First-principles data

According to r2SCAN, CCaNi4 in P6/mmm, #191 has an incompressibility of 148 GPa. According to r2SCAN, Rh2TaY in P4/mmm, #123 has an incompressibility of 151 GPa. At the r2SCAN level, HfP4Pd4TiZr in Pm, #6 shows an incompressibility of 153 GPa. At the r²SCAN+rVV10 level, AgNb4S8 in R3m shows an incompressibility of 58 GPa. According to r2SCAN, CoCr2V8 in C2/m, #12 has an incompressibility of 217 GPa. At the r2SCAN level, Ga4Ni3PdY2 in P-4m2, #115 shows an incompressibility of 122 GPa. At the r2SCAN level, RuTi5 in P4/mmm, #123 shows an incompressibility of 132 GPa. According to r2SCAN, Al3Au5 in P4/mmm, #123 has an incompressibility of 142 GPa.